## the reaction Hf(N(CH3)2)4(NH2)* → Hf(N(CH3)2)3(NH2)* + N(CH3)2* on Hf/N-terminated HfN(100)
rev-vdW-DF2 results
Hf-N distance in the transition state (breaking bond): 3.88 Å
magnitude of the transition state's imaginary frequency (rigid slab): 119 cm-1
net Bader charge on the adsorbate in the transition state: -1.17 e
zero-point correction to the forward barrier: -0.08 eV